Task: estimate the PBEsol result for tetragonal beta-bismuth trioxide (+1% (001) biaxial strain).
Answer: electron effective mass 0.31 mₑ